Simulation summary

Task: estimate the r2SCAN+U result for K₂Cr₃F₉ in No. 65.
Answer: magnetisation 0.64 T, size of the spin polarisation at Fermi level 100 % and lead of parallel spins over the best other order 5.9 meV per magnetic atom

Task: estimate the r2SCAN meta-GGA result for VFeB in No. 63.
Answer: magnetisation 0.79 T, size of the spin polarisation at Fermi level 15 % and lead of parallel spins over the best other order 27 meV per magnetic atom